DFT results

## orthorhombic Ba₃Sr₂Pd (Immm, #71)
r2SCAN meta-GGA results
electrons per atom (filled shells, Ba 5p): 6.0
band centre from the Fermi level (filled shells, Ba 5p): -14.44 eV
electrons per atom (filled shells, Pd 4d): 9.7
band centre from the Fermi level (filled shells, Pd 4d): -3.03 eV

## cubic PdInSb (F4̄3m, #216)
r2SCAN meta-GGA results
electrons per atom (filled shells, Pd 4d): 9.3
band centre from the Fermi level (filled shells, Pd 4d): -3.70 eV
electrons per atom (filled shells, In 5s): 1.2
band centre from the Fermi level (filled shells, In 5s): -5.76 eV
electrons per atom (filled shells, In 5p): 1.8
electrons per atom (filled shells, Sb 5s): 1.6

## hexagonal Ca₃InO (P6₃/mmc, #194)
r2SCAN meta-GGA results
electrons per atom (filled shells, In 5s): 1.6
band centre from the Fermi level (filled shells, In 5s): -5.09 eV
electrons per atom (filled shells, In 5p): 3.6
band centre from the Fermi level (filled shells, In 5p): -0.96 eV
electrons per atom (filled shells, O 2p): 5.4
band centre from the Fermi level (filled shells, O 2p): -4.67 eV

## rhombohedral EuCo₂(AsO₄)₂ (R3̄, #148)
r²SCAN+U results
electrons per atom (filled shells, As 4s): 0.5
band centre from the Fermi level (filled shells, As 4s): -12.36 eV
electrons per atom (filled shells, As 4p): 1.2
band centre from the Fermi level (filled shells, As 4p): -8.57 eV
electrons per atom (filled shells, O 2p): 4.8
band centre from the Fermi level (filled shells, O 2p): -6.24 eV

## orthorhombic C₁₂H₁₆N₆Zn (Fddd, #70)
r²SCAN+rVV10 results
electrons per atom (filled shells, H 1s): 0.6
band centre from the valence band top (filled shells, H 1s): -5.78 eV

## KTlPaCl6 (P-31c)
r²SCAN+rVV10 results
electrons per atom (filled shells, K 3p): 6.0
band centre from the valence band top (filled shells, K 3p): -13.99 eV
electrons per atom (filled shells, Tl 6s): 2.0
band centre from the valence band top (filled shells, Tl 6s): -5.07 eV
electrons per atom (filled shells, Tl 6p): 0.6
electrons per atom (filled shells, Pa 6d): 2.1

## trigonal RbPa(PO₄)₂ (P3̄, #147)
r2SCAN meta-GGA results
electrons per atom (filled shells, P 3p): 1.0
band centre from the valence band top (filled shells, P 3p): -4.67 eV
electrons per atom (filled shells, O 2p): 4.9
band centre from the valence band top (filled shells, O 2p): -2.55 eV

## TiAlB4 (Immm)
r2SCAN meta-GGA results
electrons per atom (filled shells, Ti 3d): 2.9
band centre from the Fermi level (filled shells, Ti 3d): -2.98 eV
electrons per atom (filled shells, Al 3p): 1.4
band centre from the Fermi level (filled shells, Al 3p): -8.06 eV
electrons per atom (filled shells, B 2p): 2.7
band centre from the Fermi level (filled shells, B 2p): -5.42 eV

## monoclinic WPd₄Pt (P2/m, #10)
r2SCAN meta-GGA results
electrons per atom (filled shells, W 5d): 4.7
band centre from the Fermi level (filled shells, W 5d): -3.30 eV
electrons per atom (filled shells, Pd 4d): 9.2
band centre from the Fermi level (filled shells, Pd 4d): -2.96 eV
electrons per atom (filled shells, Pt 5d): 8.9
band centre from the Fermi level (filled shells, Pt 5d): -3.86 eV

## tetragonal Cs₄Ca₃H₁₀ (I4/mmm, #139)
r2SCAN meta-GGA results
electrons per atom (filled shells, Cs 5p): 6.0
band centre from the valence band top (filled shells, Cs 5p): -7.59 eV
electrons per atom (filled shells, H 1s): 1.6
band centre from the valence band top (filled shells, H 1s): -0.78 eV

## monoclinic Ba₃Ag₂Sn₄ (C2/m, #12)
r2SCAN meta-GGA results
electrons per atom (filled shells, Sn 5p): 3.5
band centre from the Fermi level (filled shells, Sn 5p): -1.82 eV

## monoclinic C₁₉H₁₀ClNO₄ (Cc, #9)
r²SCAN+rVV10 results
electrons per atom (filled shells, N 2p): 3.6
band centre from the valence band top (filled shells, N 2p): -6.29 eV
electrons per atom (filled shells, Cl 3p): 5.0
band centre from the valence band top (filled shells, Cl 3p): -3.78 eV

## triclinic C₁₆H₁₄N₆O (P1̄, #2)
r²SCAN+rVV10 results
electrons per atom (filled shells, N 2p): 3.2
band centre from the valence band top (filled shells, N 2p): -4.76 eV

## AgSn2Se3S (R-3m)
r²SCAN+rVV10 results
electrons per atom (filled shells, Ag 4d): 9.8
band centre from the Fermi level (filled shells, Ag 4d): -4.41 eV
electrons per atom (filled shells, Sn 5s): 1.4
band centre from the Fermi level (filled shells, Sn 5s): -7.81 eV
electrons per atom (filled shells, Sn 5p): 1.9
electrons per atom (filled shells, Se 4p): 4.5

## monoclinic La₃Ga₄Si₄ (C2/m, #12)
r2SCAN meta-GGA results
electrons per atom (filled shells, La 5d): 2.1
band centre from the Fermi level (filled shells, La 5d): -2.57 eV
electrons per atom (filled shells, La 4f): 0.2
band centre from the Fermi level (filled shells, La 4f): -1.72 eV
electrons per atom (filled shells, Ga 4s): 1.0
band centre from the Fermi level (filled shells, Ga 4s): -7.65 eV

## tetragonal LiCuNiF₆ (P4₂nm, #102)
r²SCAN+U results
electrons per atom (filled shells, Cu 3d): 8.7
band centre from the valence band top (filled shells, Cu 3d): -5.12 eV
electrons per atom (filled shells, Ni 3d): 8.1
band centre from the valence band top (filled shells, Ni 3d): -1.42 eV
electrons per atom (filled shells, F 2p): 5.7
band centre from the valence band top (filled shells, F 2p): -2.69 eV

## CuAu-ordered GaAlAs2 (P-4m2)
r2SCAN meta-GGA results
electrons per atom (filled shells, Ga 4s): 1.1
band centre from the valence band top (filled shells, Ga 4s): -6.78 eV
electrons per atom (filled shells, Ga 4p): 1.8
electrons per atom (filled shells, Al 3p): 1.7
electrons per atom (filled shells, As 4s): 1.4
band centre from the valence band top (filled shells, As 4s): -10.86 eV

## monoclinic KOH·4H₂O (P2₁/c, #14)
r²SCAN+rVV10 results
electrons per atom (filled shells, K 3p): 6.0
band centre from the valence band top (filled shells, K 3p): -10.74 eV
electrons per atom (filled shells, O 2p): 5.1
band centre from the valence band top (filled shells, O 2p): -2.69 eV
electrons per atom (filled shells, H 1s): 0.4
band centre from the valence band top (filled shells, H 1s): -5.99 eV

## monoclinic Y₆PtTe₃S₂ (C2/m, #12)
r²SCAN+rVV10 results
electrons per atom (filled shells, Y 4d): 2.1
band centre from the Fermi level (filled shells, Y 4d): -3.15 eV
electrons per atom (filled shells, Pt 5d): 8.8
band centre from the Fermi level (filled shells, Pt 5d): -3.84 eV
electrons per atom (filled shells, Te 5s): 1.6
band centre from the Fermi level (filled shells, Te 5s): -12.48 eV

## tetragonal Ag₂Zn₉Al (P4/mmm, #123)
r2SCAN meta-GGA results
electrons per atom (filled shells, Ag 4d): 9.8
band centre from the Fermi level (filled shells, Ag 4d): -5.71 eV
electrons per atom (filled shells, Zn 3d): 10
band centre from the Fermi level (filled shells, Zn 3d): -7.98 eV
electrons per atom (filled shells, Al 3p): 3.4
band centre from the Fermi level (filled shells, Al 3p): -4.33 eV

## orthorhombic Y₄CuGe₈ (Pmm2, #25)
r2SCAN meta-GGA results
electrons per atom (filled shells, Y 4d): 2.2
band centre from the Fermi level (filled shells, Y 4d): -2.50 eV
electrons per atom (filled shells, Cu 3d): 9.7
band centre from the Fermi level (filled shells, Cu 3d): -4.00 eV
electrons per atom (filled shells, Ge 4s): 1.4
band centre from the Fermi level (filled shells, Ge 4s): -8.41 eV

## triclinic C₁₅H₁₆N₂O₂ (P1̄, #2)
r²SCAN+rVV10 results
electrons per atom (filled shells, C 2p): 2.8
band centre from the valence band top (filled shells, C 2p): -4.62 eV
electrons per atom (filled shells, H 1s): 0.7
band centre from the valence band top (filled shells, H 1s): -6.04 eV
electrons per atom (filled shells, O 2p): 4.8
band centre from the valence band top (filled shells, O 2p): -2.64 eV

## rhombohedral BaSn₂Bi₂ (R3̄m, #166)
r²SCAN+rVV10 results
electrons per atom (filled shells, Ba 5p): 6.0
band centre from the Fermi level (filled shells, Ba 5p): -14.45 eV
electrons per atom (filled shells, Sn 5s): 1.7
band centre from the Fermi level (filled shells, Sn 5s): -6.85 eV
electrons per atom (filled shells, Sn 5p): 2.3
electrons per atom (filled shells, Bi 6s): 1.8

## tetragonal FeNi₂Au (I4/mmm, #139)
r2SCAN meta-GGA results
electrons per atom (filled shells, Fe 3d): 6.6
band centre from the Fermi level (filled shells, Fe 3d): -3.49 eV
electrons per atom (filled shells, Ni 3d): 8.9
band centre from the Fermi level (filled shells, Ni 3d): -1.88 eV
electrons per atom (filled shells, Au 5d): 9.6
band centre from the Fermi level (filled shells, Au 5d): -5.48 eV